PBEsol on HSE06 geometries run on diamond cubic Si in Fd-3m, Te on Si's site, charge +1, spin 1/2, about Td symmetry, nucleus: Si with 4 Si at 2.35 to 2.36 Å, 5.76 Å from the atom with the most spin, mean of 12 alike (remark: probably depends on the cell's size; sensitive to the k-mesh; the isotropic part lacks core polarization) finished: ²⁹Si isotropic hyperfine coupling constant = -17.1 MHz, A_dip(²⁹Si) (A∥ = A_iso + 2A_dip) = -0.24 MHz
r2SCAN on HSE06 geometries run on 4H-SiC in P63mc, iron in an interstitial position (Fe(i)), 4H polytype, charge 0, spin 1, about C3v symmetry, nucleus: Si with 4 C at 1.85 to 2.05 Å and 1 Fe at 2.21 Å, 2.21 Å from the atom with the most spin, mean of 3 alike (remark: the isotropic part lacks core polarization) finished: ²⁹Si isotropic hyperfine coupling constant = 11.6 MHz, A_dip(²⁹Si) (A∥ = A_iso + 2A_dip) = -1.88 MHz
HSE06 hybrid DFT run on α-quartz SiO2 in P3221, Zn on Si's site, charge -1, spin 1/2, about C2 symmetry, nucleus: Si with 4 O at 1.60 to 1.61 Å, 4.1 Å from the atom with the most spin, mean of 2 alike (remark: the isotropic part lacks core polarization) finished: ²⁹Si isotropic hyperfine coupling constant = -0.79 MHz, A_dip(²⁹Si) (A∥ = A_iso + 2A_dip) = -0.24 MHz
DD-PBE0 on HSE06 geometries run on β-Si3N4 in P63/m, nitrogen-on-silicon antisite defect (NSi), charge 0, spin 1/2, about C1 symmetry, nucleus: Si with 4 N at 1.71 to 1.83 Å, 3.0 Å from the atom with the most spin (remark: the isotropic part lacks core polarization) finished: ²⁹Si isotropic hyperfine coupling constant = -12.2 MHz, A_dip(²⁹Si) (A∥ = A_iso + 2A_dip) = -1.56 MHz